Simulation summary

Sr9Ge5 in P63/m / DFT (r2SCAN) / magnetic moment 0.00 μB per atom
FeCo2 in P-3m1 / DFT (r2SCAN) / magnetic moment 2.19 μB per atom
Y4TeS2 in R-3m / r2SCAN+rVV10 (remark: the magnetic order is undecided) / magnetic moment 0.03 μB per atom
BiGa3(NO2)4(NO3)16 in I-4 / HSE06+D3 / magnetic moment 0.00 μB per atom